r2SCAN+D3(BJ)-ATM gives Pt<sub>3</sub>S<sub>8</sub> (R-3) a cell volume per atom of 18.0 Å³/atom.
DFT-r2SCAN predicts that At<sub>2</sub>Cl<sub>2</sub>Cs<sub>2</sub>Pb (I4/mmm) (at a pressure of 3 GPa) has an a-axis length of 5.504 Å, a lattice constant c of 18.32 Å, a mass density of 5.767 g cm⁻³, a mean nearest-neighbor separation of 3.119 Å, a minimum first-shell coordination distance d<sub>min</sub> of Cs of 3.570 Å and a distance from Cs to its farthest first-shell neighbor of 4.005 Å.
DFT-PBEsol predicts that CuIrLaP<sub>2</sub> (I-4m2) has an electronic density of states near the Fermi level (within about 0.2 eV) of 0.386 states/eV per atom, a modulus of rigidity (Hill average) of 63.65 GPa, an isotropic Young's modulus in the Voigt–Reuss–Hill (VRH) scheme of 164.1 GPa, a stiffness matrix element C11 of 227.1 GPa, a stiffness matrix element C12 of 80.82 GPa and a stiffness matrix element C13 of 99.98 GPa.
r2SCAN-L gives AlSb<sub>3</sub>Zr<sub>2</sub> (P-4m2) an electronic density of states near the Fermi level (within about 0.2 eV) of 0.363 states/eV per atom.
rigid-ion Morse (force field) predicts that BaCa<sub>2</sub>O<sub>3</sub> (Immm) has a modulus of rigidity (Hill average) of 45.13 GPa, an isotropic Young's modulus in the Voigt–Reuss–Hill (VRH) scheme of 115.1 GPa, a ν<sub>H</sub> of 0.276, a polycrystalline P-wave velocity of 5.611 km/s, an aggregate shear-wave velocity V<sub>S</sub> of 3.123 km/s and a Debye temperature from elastic constants of 412.0 K.
DFT (LDA) gives Ta2VC3 (P4/mmm) (remark: doubtful: it includes the strain energy of another functional's geometry) a formation energy per atom of -0.57 eV/atom.
DFT-HSE06 predicts that C<sub>2</sub>CdNiO<sub>6</sub> (R-3) (biaxial ε<sub>∥</sub> = +2%, (0001) plane) has an a-axis length of 4.855 Å, a lattice constant c of 15.33 Å, a mass density of 4.633 g cm⁻³, a mean nearest-neighbor separation of 1.470 Å, a minimum first-shell coordination distance d<sub>min</sub> of C of 1.282 Å and a distance from C to its farthest first-shell neighbor of 1.282 Å.
DFT-r2SCAN predicts that AgGeP (R3m) (using the AgSiP cell parameters) (remark: without LO-TO splitting) has a highest Γ-point phonon frequency of 461 cm⁻¹.